[rev-vdW-DF2] solid Re(C5H4NO)(CO)4 (C5H4NO has SMILES [O-]C=C1C=CC=N1), molecular crystal in the P21/c structure, primitive cell of 4 formula units (remark: this method missed its lab check on differences between like compounds; a free molecule wasn't fully relaxed; this functional's sublimation energies depend on the pseudopotentials): vibrationless sublimation energy Δ_subE at 0 K = 89.6 kJ mol⁻¹, subl. enthalpy (298 K) = 84.6 kJ mol⁻¹, intermolecular cohesive energy (molecules fixed in their crystal conformation) = 91.6 kJ mol⁻¹, monomer relaxation energy E(optimized) − E(crystal geometry) = -2.0 kJ mol⁻¹
[rev-vdW-DF2] solid Fe(C11H19Si)2 (C11H19Si has SMILES CC(C)(C)[Si](C)(C)[c-]1cccc1), molecular crystal, space group Pbcn, 4 formula units per primitive cell (remark: this method missed its lab check on differences between like compounds; this functional's sublimation energies depend on the pseudopotentials): vibrationless sublimation energy Δ_subE at 0 K = 140.4 kJ mol⁻¹, enthalpy of sublimation at 298 K, estimated as the static sublimation energy minus 2RT = 135.4 kJ mol⁻¹, intermolecular cohesive energy (molecules fixed in their crystal conformation) = 142.5 kJ mol⁻¹, monomer relaxation energy E(optimized) − E(crystal geometry) = -2.1 kJ mol⁻¹
[rev-vdW-DF2] solid Y(bipy)(C6H9O2)3 (C6H9O2 has SMILES CCC(=O)C=C(C)[O-]), molecular crystal, sp. gr. P21/c, Z(primitive) = 4, assumed isotypic with the Er analogue (remark: this method missed its lab check on differences between like compounds; this functional's sublimation energies depend on the pseudopotentials): vibrationless sublimation energy Δ_subE at 0 K = 213.5 kJ mol⁻¹, enthalpy of sublimation at 298 K, estimated as the static sublimation energy minus 2RT = 208.5 kJ mol⁻¹, intermolecular cohesive energy (molecules fixed in their crystal conformation) = 230.0 kJ mol⁻¹, monomer relaxation energy E(optimized) − E(crystal geometry) = -16.5 kJ mol⁻¹
[r2SCAN-D4//rev-vdW-DF2] solid Hg(C9H18NS2)2 (C9H18NS2 has SMILES CC(C)CN(CC(C)C)C(=S)[S-]), molecular crystal in the C2/c structure, primitive cell of 4 formula units (remark: the same calculation in rev-vdW-DF2 missed its lab check on differences between like compounds): vibrationless sublimation energy Δ_subE at 0 K = 159.8 kJ mol⁻¹, enthalpy of sublimation at 298 K, estimated as the static sublimation energy minus 2RT = 154.8 kJ mol⁻¹, dispersion component (D4) of the static energy of sublimation = 104.8 kJ mol⁻¹
[r2SCAN+rVV10//rev-vdW-DF2] solid Fe(C8H18N)2 (C8H18N has SMILES CC(C)(C)[N-]C(C)(C)C), crystallizing as discrete molecules in P212121, with Z = 4 for the primitive cell (remark: the same calculation in rev-vdW-DF2 missed its lab check on differences between like compounds): vibrationless sublimation energy Δ_subE at 0 K = 118.3 kJ mol⁻¹, enthalpy of sublimation at 298 K, estimated as the static sublimation energy minus 2RT = 113.3 kJ mol⁻¹
[r2SCAN+rVV10//rev-vdW-DF2] the sublimation In2(CH2SiMe3)4(dmae)2(s) → In2(CH2SiMe3)4(dmae)2(g) (CH2SiMe3 has SMILES C[Si](C)(C)[CH2-]), molecular crystal, space group C2/c, 2 formula units per primitive cell (remark: the same calculation in rev-vdW-DF2 missed its lab check on differences between like compounds): vibrationless sublimation energy Δ_subE at 0 K = 167.2 kJ mol⁻¹, enthalpy of sublimation at 298 K, estimated as the static sublimation energy minus 2RT = 162.2 kJ mol⁻¹
[rev-vdW-DF2] the sublimation 1/2 Sr2(C9H19N4)4(s) → SrC18H38N8(g) (C9H19N4 has SMILES CC(=CC(C)=NN(C)C)[N-]N(C)C), molecular crystal, space group P21/c, 2 formula units per primitive cell (remark: this method missed its lab check on differences between like compounds; this functional's sublimation energies depend on the pseudopotentials): vibrationless sublimation energy Δ_subE at 0 K = 162.9 kJ mol⁻¹, enthalpy of sublimation at 298 K, estimated as the static sublimation energy minus 2RT = 157.9 kJ mol⁻¹
[PBE0-D4//rev-vdW-DF2] sublimation 1/2 Y2(OtBu)2(C5H5)4(s) → YC14H19O(g), molecular crystal, sp. gr. P21/c, Z(primitive) = 2, assumed isotypic with the Er analogue (remark: the same calculation in rev-vdW-DF2 missed its lab check on differences between like compounds): vibrationless sublimation energy Δ_subE at 0 K = 167.0 kJ mol⁻¹, subl. enthalpy (298 K) = 158.0 kJ mol⁻¹
[r2SCAN-D4//rev-vdW-DF2] sublimation 1/3 Ag3(C5HF6N2)3(s) → AgC5F6HN2(g) (C5HF6N2 has SMILES FC(F)(F)c1cc(C(F)(F)F)[n-]n1), crystalline molecular solid, P-1, 2 formula units per primitive unit cell, crystallographic disorder removed in the model (remark: the same calculation in rev-vdW-DF2 missed its lab check on differences between like compounds): vibrationless sublimation energy Δ_subE at 0 K = 268.5 kJ mol⁻¹, subl. enthalpy (298 K) = 260.8 kJ mol⁻¹
[r2SCAN-D4//rev-vdW-DF2] sublimation reaction 1/4 Cu4(O2CCF3)4(s) = CuC2F3O2(g), crystalline molecular solid, P21/c, 4 formula units per primitive unit cell, crystallographic disorder removed in the model (remark: the same calculation in rev-vdW-DF2 missed its lab check on differences between like compounds): vibrationless sublimation energy Δ_subE at 0 K = 283.7 kJ mol⁻¹, enthalpy of sublimation at 298 K, estimated as the static sublimation energy minus 2RT = 278.8 kJ mol⁻¹
[PBE0-D4//rev-vdW-DF2] sublimation In2(tBu)4(C2H6NO)2(s) → In2(tBu)4(C2H6NO)2(g) (C2H6NO has SMILES CN(C)[O-]), molecular crystal, sp. gr. P-1, Z(primitive) = 2, assumed isotypic with the Ga analogue (remark: the same calculation in rev-vdW-DF2 missed its lab check on differences between like compounds; the real compound may be bridged, and far less volatile): vibrationless sublimation energy Δ_subE at 0 K = 119.5 kJ mol⁻¹, enthalpy of sublimation at 298 K, estimated as the static sublimation energy minus 2RT = 114.5 kJ mol⁻¹, dispersion component (D4) of the static energy of sublimation = 134.3 kJ mol⁻¹
[PBE0-D4//rev-vdW-DF2] solid Fe(C13H9)(C5H5) (C13H9 has SMILES c1ccc2c(c1)cc1cccc[c-]12), molecular crystal, space group Cmc21, 2 formula units per primitive cell (remark: the same calculation in rev-vdW-DF2 missed its lab check on differences between like compounds): vibrationless sublimation energy Δ_subE at 0 K = 103.9 kJ mol⁻¹, subl. enthalpy (298 K) = 98.1 kJ mol⁻¹, dispersion component (D4) of the static energy of sublimation = 109.6 kJ mol⁻¹
[r2SCAN-D4//rev-vdW-DF2] solid Er(bipy)(C6H9O2)3 (C6H9O2 has SMILES CCC(=O)C=C(C)[O-]), molecular crystal in the P21/c structure, primitive cell of 4 formula units (remark: the same calculation in rev-vdW-DF2 missed its lab check on differences between like compounds): vibrationless sublimation energy Δ_subE at 0 K = 198.3 kJ mol⁻¹, enthalpy of sublimation at 298 K, estimated as the static sublimation energy minus 2RT = 193.3 kJ mol⁻¹, dispersion component (D4) of the static energy of sublimation = 116.1 kJ mol⁻¹
[PBE0-D4//rev-vdW-DF2] sublimation 1/2 In2(C4H11OSi)2(CH2SiMe3)4(s) → InC12H33OSi3(g) (C4H11OSi has SMILES C[Si](C)(C)C[O-], CH2SiMe3 has SMILES C[Si](C)(C)[CH2-]), molecular crystal, sp. gr. P-1, Z(primitive) = 2, assumed isotypic with the Ga analogue (remark: the same calculation in rev-vdW-DF2 missed its lab check on differences between like compounds): vibrationless sublimation energy Δ_subE at 0 K = 183.3 kJ mol⁻¹, subl. enthalpy (298 K) = 178.5 kJ mol⁻¹
[rev-vdW-DF2] solid Ga(C7H14NOS)3 (C7H14NOS has SMILES CC(C)N(C(=O)[S-])C(C)C), molecular crystal, sp. gr. P-1, Z(primitive) = 2, assumed isotypic with the In analogue (remark: this method missed its lab check on differences between like compounds; the molecule's bonding changes as it leaves the crystal; this functional's sublimation energies depend on the pseudopotentials): vibrationless sublimation energy Δ_subE at 0 K = 180.4 kJ mol⁻¹, subl. enthalpy (298 K) = 176.7 kJ mol⁻¹, intermolecular cohesive energy (molecules fixed in their crystal conformation) = 208.2 kJ mol⁻¹, monomer relaxation energy E(optimized) − E(crystal geometry) = -27.7 kJ mol⁻¹
[r2SCAN-D4//rev-vdW-DF2] sublimation 1/4 Zn4(C5H9O)4(Et)4(s) → ZnC7H14O(g) (C5H9O has SMILES [O-]CC1CCC1), molecular crystal in the I41/a structure, primitive cell of 2 formula units (remark: the same calculation in rev-vdW-DF2 missed its lab check on differences between like compounds): vibrationless sublimation energy Δ_subE at 0 K = 169.6 kJ mol⁻¹, subl. enthalpy (298 K) = 165.0 kJ mol⁻¹